DFT results

Formula & Space group & System & Functional & Remark & Result & lab value \\
\hline
EuZnTe$_2$ & R-3m & - & DFT-PBE & - & magnetic moment 1.73 Bohr magnetons per atom & - \\
ordered CuSn$_{0.5}$Si$_{0.25}$Ge$_{0.25}$O$_3$ & R3 & - & MACE-MPA-0 (machine-learned potential) & - & volume per atom 10.5 A^3/atom & - \\
Ti$_4$In$_2$SiO & P-3m1 & - & MACE-MPA-0 (machine-learned potential) & - & formation energy per atom -0.79 eV/atom & - \\
TaW & Cmme & - & MACE-MPA-0 (machine-learned potential) & - & lowest zone-center optical phonon frequency (negative if imaginary) 78.32 cm^-1 & - \\
MoReS$_4$ & - & two-dimensional crystal & optB88-vdW & - & workfunction 4.77 eV & - \\
bcc Fe & Im-3m & - & DFT-PBE & - & c$_{12}$ 152.1 GPa; c$_{44}$ 96.65 GPa; maximum site-projected spin moment 2.187 μB; Voigt-Reuss-Hill Poisson ratio ν$_{VRH}$ 0.315; polycrystalline longitudinal sound velocity 6.117 km/s; transverse wave speed c$_T$ in a polycrystalline solid 3.181 km/s & C12 = 135 GPa (single crystal, 293 K), C44 = 112 GPa (α, single crystal, 293 K, ultrasonic), ordered moment = 2.175 μB (α, for Fe, 300 K, spin moment), Poisson's ratio = 0.3 (bcc), longitudinal speed of sound = 6 km/s (polycrystal, Armco iron, commercial purity), transverse speed of sound = 3226 m/s (bcc, polycrystal) \\
FeRhNi2 & Fm-3m & - & MACE-MPA-0 (machine-learned potential) & without LO-TO splitting & highest phonon wavenumber at q = 0 (without LO–TO splitting) 196 cm^-1 & - \\
AgInS$_2$ & P6$_3$/mmc & - & MACE-MPA-0 (machine-learned potential) & - & formation energy per atom -0.34 eV/atom & - \\